{"compound": "YSc4N5", "space_group": "C2/m", "method": "MACE-MPA-0 (machine-learned potential)", "min. optical phonon freq. at Γ (imag. as negative) [1/cm]": 166.9}
{"compound": "rhombohedral Mg-Ti-Rh compound Mg3TiRh4", "space_group": "R-3m, #166", "method": "DFT (PBEsol)", "min. optical phonon freq. at Γ (imag. as negative) [1/cm]": 116.7}
{"compound": "hexagonal Ca-Mg-Zn compound Ca2Mg3Zn", "space_group": "P6_3/mmc, #194", "method": "MACE-MPA-0 (machine-learned potential)", "min. optical phonon freq. at Γ (imag. as negative) [1/cm]": 66.43}
{"compound": "Mg5S4Se", "space_group": "I4/mmm", "method": "DFT (PBEsol)", "min. optical phonon freq. at Γ (imag. as negative) [1/cm]": 76.49, "one-third of the trace of the high-frequency dielectric tensor": 5.697, "long-wavelength index of refraction (isotropic average)": 2.387, "extraordinary minus ordinary refractive index": -0.007}